Simulation summary

Task: estimate the r2SCAN+rVV10 result for a Cl atom (bonded to 3 Ru of the surface; one of 2 alike) of reacted SiMeCl3 (split into CH3ClSi (on O and Ru) and 2 × Cl (on Ru)) on Ru(0001) with one hcp-bound O atom per four top-layer Ru atoms (2×2 periodicity) (coverage 0.99 per nm²) (remark: other products may be lower).
Answer: min. Cl-Ru bond length (to surface) 2.45 Å, d<sub>max</sub>(Cl–Ru_surf) 2.54 Å and z coordinate relative to the highest non-hydrogen atom of the slab without adsorbate 0.8 Å